Computed values

We ran DFT-PBEsol on neutral Ru on the Mn site in MnRu3 (space group P63/mmc, hexagonal) (24-atom cell, Mn-rich) and found that its defect formation energy is 0.19 eV.